Simulation summary

We ran HSE06 hybrid DFT on a neutral Sb antisite on the Ga site (Sb_Ga) (site 1 of 3) in In4Ga3Sb7 (space group Cm) (42-site supercell, all Δμ = 0 relative to the elemental phases) (remark: doubtful: it includes the strain energy of another functional's geometry) and found that its formation energy E_f is 1.54 eV.
When a sheet of SrBiSe2F (space group P4/nmm) (number of layers: 2) is calculated with MS-PBEl, the calculated band-gap energy is 0.38 eV.
We ran SevenNet-l3i5 (machine-learned potential) on a neutral Ga vacancy in Ag4GaSn (space group C2/m) (24-atom cell, from the pure elements) and found that its formation energy E_f is 0.73 eV.
When Ru3Co3Rh2 (space group Pmm2) is calculated with MACE-MPA-0 (machine-learned potential), the heat of formation is 0.09 eV atom⁻¹.
When Ca on the Mg site (Ca_Mg) in SrMg2InGe (space group I4mm) (1 of 10 replaced) is calculated with DFT (PBEsol), the substitutional energy is 0.21 eV.
When the (11-20) facet of Mn2ZnO6 (space group P-31m) (thickness t = 9.6 Å) is calculated with HSE06 hybrid DFT (remark: doubtful: it includes the strain energy of another functional's geometry), the surface energy γ is 0.89 J/m².
When Nb2MnSi2 (space group P4/mbm) is calculated with DFT (PBEsol) (remark: not the ground state), the bulk modulus is 191 GPa.
We ran DFT-LDA on W substituting for Ti in ZrTi4 (space group C2/m) (1 in 24) (remark: doubtful: it includes the strain energy of another functional's geometry) and found that its substitutional energy is 0.48 eV.
When a neutral vacancy on the Pd sublattice (V_Pd) in MgPdGa (space group P-6m2) (36-atom supercell) is calculated with r²SCAN+SOC, the electronic DOS in a window of about ±0.4 eV centered on the Fermi energy is 0.324 states/eV per atom.
We ran PBEsol+DMFT on MnCo2Sn (space group Fm-3m) and found that its maximum dynamically screened moment of a d shell in the paramagnetic state is 3.513 μ_B and its max. d-shell μ_inst is 3.669 μ_B.
We ran r2SCAN meta-GGA on Ge substituting for As in CuCo2As2O8 (space group P-1) (1 in 8) and found that its calculated maximum gap around the Fermi energy is 0.384 eV and its calculated HOMO-LUMO energy gap ΔEHL is 0.000 eV.
When a neutral vacancy on the Ga sublattice (V_Ga) (site 1 of 3) in Ba2AgGa4Ge3 (space group P-4m2) (30-site supercell, all Δμ = 0 relative to the elemental phases) is calculated with HSE06 hybrid DFT (remark: doubtful: it includes the strain energy of another functional's geometry), the formation energy E_f is 0.08 eV.
When HfTiZnN (space group Cmcm) is calculated with r2SCAN meta-GGA, the Debye temperature (elastic) is 485.6 K.
We ran HSE06 hybrid DFT on the (100) surface of SrTcO3 (space group C2/m) (12.2 Å film) and found that its average distance from each atom to its closest neighbor is 1.984 Å, its separation of the film's two opposite outermost atomic planes is 9.847 Å and its shortest interatomic distance is 1.797 Å.
We ran BEEF-vdW on Y2CuGe6 (space group Amm2) and found that its calculated band-gap energy is 0.00 eV.
We ran r²SCAN+D3(BJ)+SOC on Cu on the Ag site (Cu_Ag) in La5Ag2Sb (space group I4/mcm) (1 of 8 replaced) (remark: doubtful: it includes the strain energy of another functional's geometry) and found that its substitutional energy is 0.19 eV.